DFT results

- RbK₂Cu₃AsP in R3m, no. 160: HSE06 (remark: doubtful: it includes the strain energy of another functional's geometry) energy of mixing from RbK2Cu3As2 and RbK2Cu3P2 in the R-3m structure 0.248 meV/atom